DFT results

At the HSE06 at r²SCAN's lattice level, F replacing C next to a Si-site vacancy in 4H-SiC (4H polytype, charge -1, Cs symmetry) shows a mean distance from F to 2 Si neighbours (for the defect's F) of 1.906 Å.
At the r²SCAN on r²SCAN+rVV10 geometries level, one CO molecule in hydrogenated amorphous silicon carbonitride (SiCN:H) with 39% H (modelled as Si36N22C28H54) (remark: not checked against measurements; the glass is a bond-switching model; for the intact gas, which may also react with the glass; in some cells the gas only turns or shifts at the saddle) shows a barrier to permeation (highest point of the easiest path through the glass, relative to the free gas, median over 5 cells) of 0.63 eV and a barrier to diffusion (highest point of the easiest path through the glass, relative to the lowest site, median over 5 cells) of 0.56 eV.
At the r²SCAN on r²SCAN+rVV10 geometries level, a Si atom (bonded to 2 H and N, and to O of the surface) of intact adsorbed SiH3(NiPr2) on bare a-InGaZnO4 surface (coverage 0.86 per nm²) (remark: one small patch, and a learned potential made the glass; partly dissociated, with a bond stretched by over 18%; at best metastable, as a reacted form is lower; a bond of the surface opens) shows a Bader charge of Si (ground state) of 2.82 e, a Bader charge of Si (with the core hole, counting its charge) of 2.28 e and an adsorbate's gain of Bader electrons with the core hole (which overstates the charge transfer) of 0.54.
At the HSE06 on r²SCAN geometries level, an O atom (bonded to 3 In at 2.05 to 2.09 Å) in amorphous In-Ga oxide (In:Ga = 1:1) (defect-free, quenched sample 4) (remark: such values missed their lab check; a learned potential made the glass) shows a quadrupole coupling C_Q of ¹⁷O of 4.55 MHz.
At the rev-vdW-DF2 level, H scission step AlH2(N(CH3)3)* → AlH(N(CH3)3)* + H* on the Al/Rh termination of RhAl(110) (remark: this method puts whole depositions too far uphill) shows a reaction energy (each species adsorbed separately) of -0.12 eV.
At the r²SCAN+rVV10//rev-vdW-DF2 level, cyclo[C(C(C)(CH3))CHCHC(CH2)CHCH]_ad → cyclo[C(C(C)(CH3))CHCC(CH2)CHCH]_ad + H_ad on the (0001) surface of Ru (remark: not checked against measurements) shows a reaction energy (each species adsorbed separately) of 0.27 eV.
According to HISS, Zr replacing La in hexagonal La2O3 (No. 164) (net spin 0 μB at charge +1 and 1 μB at charge 0, in a metastable form at charge +1) has a mass-weighted displacement ΔQ between the charge states (+1/0) of 2.83 amu^½ Å and a largest displacement of an atom between the charge states (+1/0) of 0.15 Å.
At the r²SCAN+rVV10 level, a shorted capacitor of wurtzite Al0.67Sc0.33N (0001) between Al-ended RuAl(001) electrodes (8 cation planes thick, ordered alloy with zigzag chains of the rarer cation, CsCl-type RuAl strained to fit the film, abrupt single-domain model, planes counted from the interface that the polarization points away from) (remark: not checked against measurements; the electrode is strained by up to 5.5%) shows a mean cation Bader charge in cation plane 1 of 2.21 e, a mean cation Bader charge in cation plane 2 of 2.22 e, a mean cation Bader charge in cation plane 3 of 2.23 e, a mean cation Bader charge in cation plane 4 of 2.23 e, a mean cation Bader charge in cation plane 5 of 2.23 e and a mean cation Bader charge in cation plane 6 of 2.22 e.
According to binary-encounter-Bethe (BEB) theory on Hartree-Fock orbitals with an ωB97M-V threshold, gaseous Rh(C2H4) (name: (ethylene)rhodium) (remark: not checked against measurements; Hartree-Fock's electronic state may differ from DFT's) has a peak total electron-impact ionization cross section of 12.3 Å² and an electron energy at the peak of the ionization cross section of 72 eV.
According to transition-state theory on optB88-vdW//r²SCAN+rVV10 (no better than guessing on published processes), the initial uptake of (2,4-dimethylpentadienyl)(ethylcyclopentadienyl)ruthenium after the inhibitor acetylacetone (enol) (100 Pa; a layer with a one-molecule gap in each cell wherever it stays) on bare TiN(100) versus amorphous SiO2 with 4.1 OH per nm² (precursor at 10 Pa) (remark: r2SCAN+rVV10 missed its lab check on sticking probabilities; first steps on ideal surfaces, not a film's selectivity; one patch of a glass that a learned potential made; the limits are for a further step that takes 1 s or no time; the slab has a lower form; this approach missed its lab check on selectivity; uptake on SiO2 is rough; uptake on TiN(100) may be too low) has a lower limit of log10 of the uptake rate on TiN(100) over that on SiO2 (150 °C) of -57.1 and a upper limit of log10 of the uptake rate on TiN(100) over that on SiO2 (150 °C) of -52.8.
According to ωB97M-V//ωB97X-D3(BJ), gaseous PCl2(OiPr) (name: dichloro(isopropoxy)phosphine) has a Cl 3p share of the orbital emptied by vertical ionization of 43 %, a P 3p share of the orbital emptied by vertical ionization of 29 %, a P 3s share of the orbital emptied by vertical ionization of 18 % and a root-mean-square radius of the orbital emptied by vertical ionization of 1.9 Å.
At the ωB97M-V//ωB97X-D3(BJ) level, gaseous GeH(SMe2) (name: (dimethyl sulfide)hydridogermanium) (remark: not checked against measurements) shows an adiabatic electron affinity (the anion is in loosely held pieces) of 0.48 eV.
According to LDA on r²SCAN geometries, the coherent twin boundary on (111) in GaAs (F-43m) (a rotation twin, under 2% tensile biaxial strain in the plane) (remark: not checked against measurements) has a fault energy of 31.9 mJ/m².
At the r²SCAN level, polar orthorhombic (Pca2_1) ZrO2, Al on 6.25% of cation sites, Sc on 6.25% of cation sites, compensating O vacancies on 3.12% of O sites (stress-free, one quasi-random Zr28Al2Sc2O62 cell) (remark: not checked against measurements; the polar phase is strongly distorted; a more distorted form of the stress-free polar phase is lower) shows a Hill bulk modulus of 182 GPa and a Hill shear modulus of 80 GPa.
At the RPBE level, the fcc Rh Σ21(4-21)[11-2] symmetric tilt GB (remark: not checked against measurements) shows a work of separation of 3.15 J/m².
At the rev-vdW-DF2 level, the surface reaction CH3F* → CH3* + F* on the Si-terminated IrSi(011) surface (axes b < a < c) (remark: this method missed its lab check; a structure isn't fully relaxed) shows an activation barrier from the adsorbed reactant of 0.44 eV and an energy of the transition state relative to the gas-phase reactant of 0.10 eV.